monoclinic ZrO₂ [P2₁/c], substitutional Se impurity at the O site (Se_{O}), O site in a shell of 3 Zr, mean radius 2.09 Å, charge states +8 and +7 with net moments of 0 μB and 1 μB respectively | HISS (remark: it has rearranged away from the named sites; one charge is never the lowest (negative U); an unsure charge correction; one vibration describes it poorly; such values missed their lab check) | HR factor, q = +8, starting at the q = +7 geometry 55 | effective phonon energy at charge +8, +8/+7 configuration coordinate 40 meV | HR factor, q = +7, starting at the q = +8 geometry 75 | effective phonon energy at charge +7, +8/+7 configuration coordinate 28 meV | photoluminescence linewidth at 0 K for recombination of a conduction-band electron with the defect in charge state +8 0.54 eV